PBEsol+DMFT predicts that the (311) facet of Cu3Au-type MnPt3 (4.7 Å film) has a maximum dynamically screened moment of a d shell in the paramagnetic state of 4.092 μB and an instantaneous d-shell moment (maximum over sites) of 4.178 μB.
PBEsol+DMFT gives the (110) surface of Ca4FeO5 (space group I4/m) (10.4 Å film) a maximum dynamically screened moment of a d shell in the paramagnetic state of 3.858 μB and an instantaneous d-shell moment (maximum over sites) of 3.878 μB.
PBEsol+DMFT gives MgPt4Ni4 (space group I4/mmm) a maximum dynamically screened moment of a d shell in the paramagnetic state of 0.287 μB, an instantaneous d-shell moment (maximum over sites) of 1.036 μB and a ratio of the quasiparticle effective mass to the band mass of 1.716.
PBEsol+DMFT predicts that hexagonal Mo3VSe8 (space group P-6m2) has a maximum dynamically screened moment of a d shell in the paramagnetic state of 0.594 μB and an instantaneous d-shell moment (maximum over sites) of 1.879 μB.
PBEsol+DMFT predicts that tetragonal NbFeNi2 (space group I4/mmm) has a maximum dynamically screened moment of a d shell in the paramagnetic state of 1.105 μB, an instantaneous d-shell moment (maximum over sites) of 2.003 μB and a ratio of the quasiparticle effective mass to the band mass of 2.165.
PBEsol+DMFT predicts that substitutional iron on the manganese site in trigonal Mn2Rh3Sb (space group P-3m1) (1 in 12) has a maximum dynamically screened moment of a d shell in the paramagnetic state of 3.961 μB and an instantaneous d-shell moment (maximum over sites) of 4.056 μB.
PBEsol+DMFT gives neutral antisite niobium on the hafnium sublattice (next to 2 C and 4 N) in tetragonal Hf2Nb2CN3 (space group P4/mmm) (32-atom cell) a maximum dynamically screened moment of a d shell in the paramagnetic state of 0.082 μB and an instantaneous d-shell moment (maximum over sites) of 1.628 μB.
PBEsol+DMFT gives the (10-10) facet of hexagonal YPd2Si (space group P6_3/mmc) (7.3 Å film) a maximum dynamically screened moment of a d shell in the paramagnetic state of 0.027 μB, an instantaneous d-shell moment (maximum over sites) of 0.761 μB and a ratio of the quasiparticle effective mass to the band mass of 1.012.
PBEsol+DMFT predicts that hexagonal Cr2ZnC (space group P6_3/mmc) has a maximum dynamically screened moment of a d shell in the paramagnetic state of 0.420 μB and an instantaneous d-shell moment (maximum over sites) of 1.993 μB.
PBEsol+DMFT gives substitutional arsenic on the phosphorus site in tetragonal YNiP2 (space group I-4m2) (1 in 18) a maximum dynamically screened moment of a d shell in the paramagnetic state of 0.039 μB and an instantaneous d-shell moment (maximum over sites) of 0.987 μB.
PBEsol+DMFT predicts that the (11-20) facet of rhombohedral YNi2Ga (space group R-3m) (12.3 Å film) has a maximum dynamically screened moment of a d shell in the paramagnetic state of 0.073 μB, an instantaneous d-shell moment (maximum over sites) of 0.985 μB and a ratio of the quasiparticle effective mass to the band mass of 1.186.
PBEsol+DMFT gives Hg substituting for Zn in Rh4NiZnIn2 (space group P4/mmm) (1 in 4) a maximum dynamically screened moment of a d shell in the paramagnetic state of 0.783 μB and an instantaneous d-shell moment (maximum over sites) of 1.154 μB.
PBEsol+DMFT gives orthorhombic FeVO4 (space group Imma) a maximum dynamically screened moment of a d shell in the paramagnetic state of 4.522 μB and an instantaneous d-shell moment (maximum over sites) of 4.576 μB.
PBEsol+DMFT predicts that BaCoP2O7 (space group P-1) has a maximum dynamically screened moment of a d shell in the paramagnetic state of 2.897 μB and an instantaneous d-shell moment (maximum over sites) of 2.916 μB.
PBEsol+DMFT predicts that a two-dimensional structure of monoclinic CaMnCl6 (space group C2) (2 layers) has a maximum dynamically screened moment of a d shell in the paramagnetic state of 3.232 μB and an instantaneous d-shell moment (maximum over sites) of 3.442 μB.
PBEsol+DMFT gives trigonal Sc3RuGa2Al3 (space group P31m) a maximum dynamically screened moment of a d shell in the paramagnetic state of 0.050 μB and an instantaneous d-shell moment (maximum over sites) of 1.421 μB.
PBEsol+DMFT predicts that substitutional antimony on the selenium site (next to 1 Sn and 2 V) in monoclinic VSnS2Se2 (space group Cm) (1 in 12) has a maximum dynamically screened moment of a d shell in the paramagnetic state of 1.742 μB and an instantaneous d-shell moment (maximum over sites) of 2.326 μB.
PBEsol+DMFT predicts that 2H-MoSe2 has a maximum dynamically screened moment of a d shell in the paramagnetic state of 0.000 μB and an instantaneous d-shell moment (maximum over sites) of 1.755 μB.
PBEsol+DMFT predicts that the (010) facet of monoclinic LiMnF4 (space group P2_1/c) (11.6 Å film) has a maximum dynamically screened moment of a d shell in the paramagnetic state of 3.928 μB and an instantaneous d-shell moment (maximum over sites) of 3.980 μB.
PBEsol+DMFT predicts that substitutional cobalt on the aluminum site (site 5 of 7) in triclinic WAl4 (space group P1) (1 in 24) has a maximum dynamically screened moment of a d shell in the paramagnetic state of 0.376 μB and an instantaneous d-shell moment (maximum over sites) of 1.432 μB.
PBEsol+DMFT gives orthorhombic VWAsP (space group Pmn2_1) a maximum dynamically screened moment of a d shell in the paramagnetic state of 0.281 μB, an instantaneous d-shell moment (maximum over sites) of 1.886 μB and a ratio of the quasiparticle effective mass to the band mass of 1.209.
PBEsol+DMFT predicts that substitutional gallium on the germanium site in cubic V6AlGe (space group Pm-3) (1 in 4) has a maximum dynamically screened moment of a d shell in the paramagnetic state of 0.436 μB and an instantaneous d-shell moment (maximum over sites) of 1.927 μB.
PBEsol+DMFT gives substitutional tin on the bismuth site in triclinic MnBiNbO5 (space group P1) (1 in 4) a maximum dynamically screened moment of a d shell in the paramagnetic state of 4.830 μB and an instantaneous d-shell moment (maximum over sites) of 4.847 μB.
PBEsol+DMFT predicts that cubic ordered W0.25Mo0.75 (space group Fm-3m) has a maximum dynamically screened moment of a d shell in the paramagnetic state of 0.078 μB and an instantaneous d-shell moment (maximum over sites) of 1.744 μB.